Simulation summary

With CCSD(T)//ωB97X-D3(BJ), we obtain for the gas-phase dissociative ionization e⁻ + MgF(NH2) → MgF + NH2⁺ + 2 e⁻ (remark: not checked against measurements) an Eth (thermochemical, 0 K) of 14.69 eV. Calculations on an O atom (bonded to 2 Ga and 1 Zn at 1.84 to 1.96 Å) in amorphous In-Ga-Zn oxide (In:Ga:Zn = 1:4:1) (defect-free, quenched sample 1) with LAK on r2SCAN geometries (remark: such values missed their lab check; a learned potential made the glass) yield a ¹⁷O QCC (C_Q) of 6.22 MHz. Calculations on interstitial H in amorphous In-Zn-O with an In/Zn atomic ratio of 1/3 (mean over 3 sites with 3 Zn around the site, Fermi level at the conduction band minimum, against ½H2) with HSE06 hybrid DFT (remark: a learned potential made the glass; not checked against measurements; some of its traps are shallow in r2SCAN, and may ionise in a larger cell) yield a formation energy in charge state -1 (hydride configurations only for charge -1) of 1.46 eV. Calculations on O2 adsorbed on Si-terminated C49-TiSi2(021) (axes a < c < b) with rev-vdW-DF2 (remark: some starts fell apart, so it may be short-lived) yield a shortest adsorbate-to-substrate O–Si bond distance of 1.70 Å, a shortest adsorbate-to-substrate O–Ti bond distance of 1.89 Å and an O–O bond length in the adsorbate of 1.47 Å. With LDA on r2SCAN+rVV10 geometries, we obtain for a ferroelectric Pca2_1 Hf₀.₅Zr₀.₅O₂(111) film sandwiched between Ru(0001) electrodes under short-circuit conditions (6 cation planes thick, ordered alloy, hcp Ru strained to fit the film, abrupt single-domain model, polarization counted from cubic fluorite, polarized from bottom to top, with one O vacancy just under cation plane 2 from the bottom (by its place in the cubic fluorite), on a site that is threefold in the bulk, one per 45 Å², neutral cell) (remark: not checked against measurements; the defect is spread over several sites) a ΔE_vac (ref. O₂, 0 K, uncorrected) of 5.22 eV. With r2SCAN+rVV10//rev-vdW-DF2, we obtain for C₂H₄/Ir(211) (remark: the same calculation in rev-vdW-DF2 missed its lab check on binding energies) a harmonic ΔG_ads at 200 °C, 10 Pa of -1.05 eV, a harmonic ΔG_ads at 300 °C, 10 Pa of -0.81 eV and a harmonic ΔG_ads at 400 °C, 10 Pa of -0.56 eV. With RPBE//r2SCAN+rVV10, we obtain for the etch step (*Si)SiF3 + H(g) → *Si• + SiHF3(g) (H• breaking the last Si-Si back bond) on Si(111), with one H on each top Si atom (1.15 nm² cell) (remark: not checked against measurements) a ΔE (separated reactants → separated products) of -1.39 eV, a reaction energy to the adsorbed products, referenced to the separated reactants, excluding desorption of -1.30 eV and an energy to desorb the gaseous product of -0.08 eV. With r2SCAN+rVV10, we obtain for an antiparallel bilayer of PtSe2 on ZrS2 in AbC CbA stacking (sites lettered from the bottom, anions in capitals, strained to a common lattice) (remark: not checked against measurements) an energy measured from that of the AbC AcB stacking sequence of 77.47 meV per unit cell, an interlayer separation measured between the facing planes of atoms of 3.656 Å and an electrostatic potential of the top vacuum region relative to the bottom one of 176.8 mV. With r2SCAN+rVV10, we obtain for wurtzite AlN with B on 16.7% of the cation sites ((0001) film at -2% biaxial strain, one quasi-random Al40B8N48 cell, single domain) (remark: this method missed its lab check; linear only in small strains; functionals disagree widely) an effective piezoelectric coefficient d33,f of a clamped film along the film normal of -2.59 pm/V. Calculations on an O atom (bonded to 2 In and 2 Zn; 3.98 Å from the defect) at an O vacancy holding one H (charge -1; as H on metal; the missing O was bonded to 1 In, 2 Ga and 1 Zn; nearest metals Zn at 1.6 Å, In at 2.0 Å, Ga at 2.3 Å, In at 3.2 Å and Ga at 3.4 Å) in low-density amorphous structure of InGaZnO₄ at 5.24 grams per cubic centimetre with r2SCAN meta-GGA (remark: not checked against measurements; a learned potential made the glass; it may ionize in a larger cell; metals trap two of the electrons, and in HSE06 such forms are almost never as stable as charge +1; without the cell's charged background, about 0.2 eV higher per unit of positive charge; with the core hole its sign may differ) yield an initial-state contribution to the O 1s binding energy shift from the average over O atoms in the defect-free film of -0.35 eV and a change in the atom's initial-state O 1s binding energy on introducing the defect of -0.46 eV. Calculations on the reaction O-H* + Hf(MeCp)2Me2 → O-Hf(MeCp)Me2* + MeCpH (Hf(MeCp)2Me2 = dimethylbis(methylcyclopentadienyl)hafnium) at a full inhibitor layer of aniline (bound by aniline + OH* → C6H6N* + H2O; 4.2 per nm²) on amorphous HfO₂ surface bearing 6.7 OH groups per nm² (1.19 nm² cell) with r2SCAN+rVV10 (remark: not checked against measurements; crowded by its periodic images; from a constrained structure, not a true saddle; one patch of a glass that a learned potential made) yield an energy barrier with respect to the adsorbed state of 6.59 eV. Calculations on the gas-phase dissociative electron attachment e⁻ + NbCl4(SMe) → NbCl3(SMe)⁻ + Cl with r2SCAN-D4//ωB97X-D3(BJ) (remark: not checked against measurements) yield an Eth (thermochemical, 0 K) of 1.14 eV. With ωB97M-V//ωB97X-D3(BJ), we obtain for the product complex for the gas-phase ligand-exchange reaction NbCl₅ + AlI₃ → NbCl₄I + AlClI₂ (singlet) (remark: not checked against measurements) an enthalpy change from the free reactants at 298 K of -91.6 kJ/mol. With PBEsol ΔSCF on r2SCAN+rVV10 geometries, we obtain for a Zn atom (in CH3Zn; bonded to C, and to 2 Ni and Al of the surface) of reacted ZnMe2 (split into CH3Zn (on Al and Ni) and CH3 (on Al and Ni)) on NiAl(110) (clean surface) (coverage 1.08 per nm²) (remark: its lab check passed, but had no case like this; its calibration, in a metal, may not carry over; other products may be lower) a Zn 2p3/2 binding energy (referenced to the Fermi level, calibrated to one measured line) of 1021.32 eV. Calculations on the polar Pca2₁ phase of Hf₀.₅Zr₀.₅O₂ with 6.25 cat.% Ti ((001) film at +1% biaxial strain, one quasi-random Hf15Zr15Ti2O64 cell, single domain, axis 1 the long one and 3 along the polarization as counted from fluorite) with r2SCAN+rVV10 yield a clamped-ion piezoelectric coefficient e33 of 0.63 C/m², an ion-relaxation contribution to e33 of -2.82 C/m² and an elastic constant C33 without internal-strain relaxation of 433 GPa. With rev-vdW-DF2, we obtain for a C5H5 overlayer on Si-terminated NiSi₂(111) (1.54 nm² cell) (remark: not checked against measurements; a forced packing, past saturation) an average formation energy per adsorbate at a coverage of 5.9 nm⁻², relative to gas-phase CH₄ and H₂ of 6.26 eV.